According to r2SCAN+rVV10, a Cl atom (bonded to Ir of the surface; one of 3 alike) of reacted GeCl4 (split into ClGe (on Ir) and 3 × Cl (on Ir)) on Ir(111)-(2×2)-O (θ = 1/4, fcc sites) (surface coverage 0.98 nm⁻²) (remark: other products may be lower) has a bond length Cl-Ir (to the surface) of 2.31 Å and a height above the adsorbate-free surface's top heavy atom of 1.1 Å.